{"formula": "molybdenum (Mo)", "sg": "Im-3m", "case": "Mn_Mo-O_i pair, cell with 108 lattice sites, defect–defect distance 3.90 Å, 1 bridging host atom, O 6-fold coordinated to Mo", "xc": "r2SCAN", "remark": "the functionals find different magnetic states; this functional magnetizes the host in some of these cells, perhaps spuriously", "magnetic moment on the Mn atom [μ_B]": 3.36, "magnetic moment on the O atom [μ_B]": 0.01}